First-principles data

Calculations on RuIrTe4 [P2/m] with DFT (r2SCAN) yield a R at λ = 450 nm of 48 %, a R at λ = 550 nm of 47 %, a R at λ = 633 nm of 46 % and a R at λ = 650 nm of 45 %.